Q: What does DFT-LDA give for HfN (space group P63/mmc) (at 5 GPa) (remark: doubtful)?
A: The mean magnitude of the group velocity on the Fermi surface is 5.099 10⁵ m/s.

Q: What does revPBE give for CuRu3 (space group R-3m) (remark: doubtful)?
A: The mean magnitude of the group velocity on the Fermi surface is 4.983 10⁵ m/s.